r2SCAN+rVV10 gives AlMe3 adsorbed on bare bixbyite In2O3(111) (molecular adsorption, coverage 0.56 nm⁻²) (remark: at best metastable, as a reacted form is lower in r2SCAN+rVV10) a d_min(C_ads-In_surf) of 2.37 angstrom, a d_min(Al_ads-O_surf) of 1.79 angstrom and a largest change in Al–C bond distance upon adsorption of 0.303 angstrom.